Q: What does PBEsol ΔSCF on r2SCAN+rVV10 geometries give for a surface Mo atom (bonded to O and 10 Mo, and to C and O of the adsorbate; 1.1 Å below the adsorbate-free surface's top heavy atom; one of 2 alike) beside reacted Mo(CO)6 (split into C5MoO5 (on Mo and O) and CO (on Mo)) on O-covered Mo(110) (0.50 ML, threefold sites, 2×1) (adsorption density 0.89 nm⁻²) (remark: its lab check passed, but had no case like this; other products may be lower)?
A: The core-level Mo 3d5/2 binding energy (from the Fermi level, calibrated to one measured line) is 228.04 eV and the core-level Mo 3d5/2 binding-energy shift (relative to the substrate's own line) is 0.15 eV.